DFT results

When a neutral Ti vacancy (next to 3 N) in Ti8N4O (P-4m2) (26-atom cell, from the pure elements) is calculated with r2SCAN, the formation energy is 3.0 eV.
We ran r2SCAN on the neutral In vacancy (VIn) in Ag9ZnIn2 (P4/mmm) (24-atom cell, from the pure elements) and found that its formation energy is 0.8 eV.
When the neutral C vacancy (Vac_C) (site 4 of 4) in Ti5V3C4 (Cm) (36-atom cell, from the pure elements) is calculated with MS-B86bl (remark: doubtful: it includes the strain energy of another functional's geometry), the formation energy is 2.5 eV.
We ran r2SCAN on the neutral F vacancy (VF) in RbLiSnF6 (P312) (27-atom cell, from the pure elements) and found that its formation energy is 5.0 eV.